Task: estimate the r²SCAN result for gadolinium manganese germanide (GdMn2Ge2) (I4/mmm).
Answer: calculated Eg 0.00 eV

Q: What does r2SCAN+rVV10, averaged at 300 K give for double perovskite MgPb2TeO6 (Fm-3m)?
A: The direction-averaged hole mass is 0.85 m0.

Task: estimate the r²SCAN result for KSiHSe (C2/m).
Answer: enthalpy of formation -0.69 eV per atom

Q: What does r²SCAN give for the (10-11) surface of Ra2Ba6Pt3P3 (R3)?
A: The surface energy σ is 0.54 J m-2.

Task: estimate the BEEF-vdW against the same mixture result for CrO3 (Ama2) (compare: mixture).
Answer: BEEF-vdW decomposition energy ΔEd (compound minus competing-phase mixture) -222 meV per atom

Q: What does r²SCAN give for PtIn intermetallic (P6/mmm)?
A: The magnetic moment is 0.00 μB/atom.

Task: estimate the r2SCAN+rVV10 result for the (310) surface of Pt3ThS4 (Pm-3n).
Answer: work function φ 4.75 eV

Task: estimate the PBEsol result for Si: silicon with 2 O and 2 P added, and 2 Si removed, in charge state +1, structure 124e60.
Answer: total energy change from the initial state -2.01 eV

Task: estimate the GGA-PBE result for the HO–Si(μ-O)Si(NH)–OH dimer subjected to −1% strain.
Answer: strain plus steric repulsion energy 0.52 eV per dimer and electron removal energy 4.45 eV

Task: estimate the r²SCAN result for ThCr2Si2-type Ir2SmSi2 (remark: 4f moments left out).
Answer: magnetic moment 0.00 μB/atom

Task: estimate the r2SCAN+rVV10 result for calcium indium nitride (CaInN) (P4/nmm).
Answer: enthalpy of formation -0.73 eV per atom

Task: estimate the GGA-PBE result for the (211) surface of La2Rh (I4/mcm).
Answer: surface energy σ 0.48 J m-2